Calculated properties

With transition-state theory on RPBE with PBEsol's prefactor, we obtain for a single Cu adatom at a close-packed step, with Ti in every second site of its edge, of Cu(100) (remark: the same calculation in r2SCAN+rVV10 missed its lab check on barriers; the added element's arrangement is assumed; the prefactor is assumed, and may be tenfold off) a rate per path of descending the step by exchange (25 °C) of 2.5e+08 s⁻¹, a rate per path of descending the step by exchange (100 °C) of 1.7e+09 s⁻¹, a rate per path of descending the step by exchange (250 °C) of 1.6e+10 s⁻¹ and a rate per path of descending the step by exchange (400 °C) of 5.3e+10 s⁻¹.